Calculated properties

rhombohedral NbAgS3 (R3), ordered R3 structure with 50% unlike-atom pairs | PBE (remark: doubtful: it includes the strain energy of another functional's geometry) | total energy with respect to the R3c-ordered phase -41.89 meV/atom